Computed values

[r2SCAN] amorphous InGaZnO4 with a low mass density of 5.53 g cm⁻³, O atom (bonded to 3 In and 1 Zn; 3.21 Å from the defect) at an O vacancy holding one H (charge -1; as H on metal; the missing O was bonded to 3 In and 1 Ga; nearest metals Zn at 1.4 Å, In at 1.8 Å, In at 2.3 Å, Ga at 3.0 Å and Ga at 3.5 Å) (remark: such values missed their lab check; a learned potential made the glass; metals trap two of the electrons, and in HSE06 such forms are almost never as stable as charge +1; includes a lasting rearrangement of the glass): quadrupole coupling C_Q of ¹⁷O = -1.77 MHz, field-gradient asymmetry η = 0.31